Zr2Cd [I4/mmm] by LDA => DOS near E_F (about ±0.2 eV) 0.783 states/eV per atom, average v_F 3.607 10⁵ m/s
In1 Pb1 Se2 [P4/mmm], lattice parameters set to InPbS2 values by PBEsol => DOS near E_F (about ±0.2 eV) 0.303 states/eV per atom, average v_F 6.215 10⁵ m/s
face-centered cubic Au by WC => DOS near E_F (about ±0.2 eV) 0.283 states/eV per atom, average v_F 13.38 10⁵ m/s
Fe1 Ni1 [Pmmn] by LDA => DOS near E_F (about ±0.2 eV) 0.939 states/eV per atom, average v_F 2.702 10⁵ m/s, spin polarization ratio near the Fermi energy -42.81 %, maximum local spin moment 2.482 μ_B; vs lab value: Fe0.5Ni0.5 (alloy, Fm-3m): ordered moment = 2.6 μB (for Fe, neutron diffraction and magnetometry)
N2 Ti1 Zr1 [R-3m], biaxially strained by +1.6% in the (0001) plane, cell otherwise fixed by PBEsol => DOS near E_F (about ±0.2 eV) 0.403 states/eV per atom, energy relative to the unstrained structure 10.09 meV atom⁻¹, average of the two in-plane principal stresses (tension taken as positive) 9.351 GPa
Au1 Ge1 Lu1 [P6_3mc], +1.5% uniaxial strain parallel to [11-20] by PBE (remark: doubtful) => DOS near E_F (about ±0.2 eV) 0.150 states/eV per atom
Cs2AuBiBr6 [P4/mmm], at 1 GPa by r2SCAN (remark: doubtful) => DOS near E_F (about ±0.2 eV) 0.137 states/eV per atom
Mo1 N2 V1 [P-3m1], biaxially strained by +3% in the (0001) plane, cell otherwise fixed by LDA => DOS near E_F (about ±0.2 eV) 0.506 states/eV per atom, average v_F 4.561 10⁵ m/s
Ga1 Sb1 Se1 Te2 [R3m] by PBE+D3(BJ) => DOS near E_F (about ±0.2 eV) 0.183 states/eV per atom
S1 Se1 Zr1 [P6_3mc], lattice parameters set to MoSSe values by rev-vdW-DF2 => DOS near E_F (about ±0.2 eV) 0.727 states/eV per atom
Mg3ZnTe4 [R-3m] by PBEsol (remark: doubtful) => DOS near E_F (about ±0.2 eV) 0.155 states/eV per atom
C2 N2 Nb3 Ta1 [C2/m], +4.5% biaxial strain parallel to (100) by PW91 => DOS near E_F (about ±0.2 eV) 0.406 states/eV per atom
Ni1 Pt1 Si1 [Amm2] by r2SCAN => DOS near E_F (about ±0.2 eV) 0.210 states/eV per atom
Ga3 Li1 [Pm-3m], lattice parameters set to Ga3Ge values by PW91 (remark: doubtful) => DOS near E_F (about ±0.2 eV) 0.453 states/eV per atom, average v_F 10.17 10⁵ m/s
B1 Si2 Ti6 [P-62m], -0.8% biaxial strain parallel to (0001) by PBE => DOS near E_F (about ±0.2 eV) 0.674 states/eV per atom, energy relative to the unstrained structure 1.794 meV atom⁻¹, average of the two in-plane principal stresses (tension taken as positive) -2.433 GPa
Ta2VN3 [Immm] by PBEsol => DOS near E_F (about ±0.2 eV) 0.571 states/eV per atom, spin polarization ratio near the Fermi energy 13.19 %, maximum local spin moment 0.844 μ_B
Mo1 N1 [P6_3/mmc], -4.5% uniaxial strain parallel to [0001] by LDA => DOS near E_F (about ±0.2 eV) 0.396 states/eV per atom
Al2 Nb1 Ru4 Ti1 [R-3m], +1% biaxial strain parallel to (0001) by r2SCAN => DOS near E_F (about ±0.2 eV) 0.538 states/eV per atom, energy relative to the unstrained structure 3.545 meV atom⁻¹, average of the two in-plane principal stresses (tension taken as positive) 3.877 GPa
Al4 Cu1 Ru1 [P4/mmm] by PW91 => DOS near E_F (about ±0.2 eV) 0.351 states/eV per atom
MnAuNiIn [F-43m] by PBEsol => DOS near E_F (about ±0.2 eV) 0.571 states/eV per atom, average v_F 5.765 10⁵ m/s, spin polarization ratio near the Fermi energy -29.09 %, maximum local spin moment 3.591 μ_B
Hf1 S4 V1, nanosheet, uniaxial strain ε_yy = +1.6%, y in-plane and ⊥ shortest lattice vector by PBE => DOS near E_F (about ±0.2 eV) 0.454 states/eV per atom, spin polarization ratio near the Fermi energy 95.11 %, maximum local spin moment 1.068 μ_B, energy relative to the unstrained structure 1.792 meV atom⁻¹, uniaxial membrane stress (negative in compression) 1.104 N/m
Co1 Pt1 Ti2 [P4/mmm] by RPBE => DOS near E_F (about ±0.2 eV) 1.359 states/eV per atom
Co3 Mn3 Sn2 [P-4m2] by rSCAN => DOS near E_F (about ±0.2 eV) 0.531 states/eV per atom, spin polarization ratio near the Fermi energy -16.09 %, maximum local spin moment 3.464 μ_B
Al1 Mn3 [Pm-3n] by PBEsol => DOS near E_F (about ±0.2 eV) 1.391 states/eV per atom, spin polarization ratio near the Fermi energy 17.41 %, maximum local spin moment 0.171 μ_B